{"compound": "tetragonal ZrV3P2", "space_group": "I4mm, No. 107", "method": "PET-OMat-S (machine-learned potential)", "bulk modulus B0 [GPa]": 176}
{"compound": "rhombohedral ScNbC2", "space_group": "R-3m, No. 166", "system": "on the lattice of TiNbC2", "method": "HSE06", "average DOS within approximately ±0.2 eV of the Fermi level [states/eV per atom]": 0.104}
{"compound": "tetragonal Ge4S2SeTe", "space_group": "P4mm, No. 99", "method": "r2SCAN", "calculated smallest valence-to-conduction band gap at the same k-point [eV]": 0.506}
{"compound": "monoclinic V3S2Se3Te", "space_group": "Cm, No. 8", "method": "HSE06+D3(BJ)", "total magnetic moment per atom [μB/atom]": 0.33}